DFT results

[HSE06 ΔSCF on r2SCAN geometries] β-Ga2O3 [C2/m], Ca on Ga's site next to a vacancy of O, charge -1, on the O site with 3 Ga at 1.84 to 1.94 Å and the Ga site with 6 O at 1.94 to 2.07 Å, atom: Ca with 5 O at 2.20 to 2.29 Å, part of the defect (remark: such values missed their lab check, which had only other elements): Ca 2p core-level binding energy shift relative to substitutional Ca on the Ga site in charge state -1 = 0.61 eV
[HSE06 ΔSCF on r2SCAN geometries] monoclinic ZrO2 [P21/c], Ca on Zr's site next to interstitial H, charge -1, atom: Ca with 1 H at 2.19 Å and 7 O at 2.25 to 2.38 Å, part of the defect (remark: such values missed their lab check, which had only other elements): Ca 2p core-level binding energy shift relative to substitutional Ca on the Zr site in charge state -2 = 0.36 eV
[HSE06 ΔSCF on r2SCAN geometries] monoclinic hafnium(IV) oxide [P21/c], defect pair of Ca incorporated on the Hf sublattice and S incorporated on the O sublattice (CaHf–SO), charge +2, on the O site with 3 Hf at 2.04 to 2.14 Å, atom: Ca with 6 O at 2.13 to 2.34 Å and 1 S at 2.82 Å, part of the defect (remark: such values missed their lab check, which had only other elements): Ca 2p core-level binding energy shift relative to substitutional Ca on the Hf site in charge state -2 = 1.88 eV